DFT results

compound	system	method	remark	ΔE_vac (P+ surface minus P− surface) [eV]
free-standing (101) slab of polar orthorhombic (Pca21) Hf0.5Zr0.5O2 with 4 cation layers	polarization along c, alternating Hf and Zr planes, 1×2 supercell, 1 O²⁻ moved from the negative to the positive surface per 74 Å² cell	HSE06 on r2SCAN+rVV10 geometries	not checked against measurements; it may have no barrier to the lower form; only metastable	0.02